orthorhombic Sr2Mg3S5 (space group Pmn2_1) | r2SCAN | density 2.74 g/cm³ | energy above competing phases 46 meV/atom | cohesive energy 4.30 eV/atom
tetragonal WGa (space group P4/nmm) | r2SCAN | density 13.71 g/cm³ | energy above competing phases 150 meV/atom | cohesive energy 5.31 eV/atom | states at Fermi level 0.41 per eV per atom
triclinic CrVF7 (space group P-1) | r2SCAN+U+rVV10 | volume 11.7 Å³/atom
La8Fe4Ti4As3N12S (space group P4mm), (001) surface | r2SCAN | surface energy 1.24 J/m2
Zn2O (space group P42/mmc) | r2SCAN | density 5.45 g/cm³ | energy above competing phases 263 meV/atom | cohesive energy 2.76 eV/atom | states at Fermi level 0.12 per eV per atom
CoRu3 (space group P-3m1) | r2SCAN | bulk modulus 297 GPa
trigonal SnIrTeSe6 (space group P-31c) | r2SCAN+rVV10 | largest atomic moment 0.17 μB | magnetisation 0.00 T | size of the spin polarisation at Fermi level 0.00 % | lead of parallel spins over the best other order -7 meV per magnetic atom
Nb2HgZn2Al2Si2 (space group Cmcm) | r2SCAN | energy of formation -0.29 eV/atom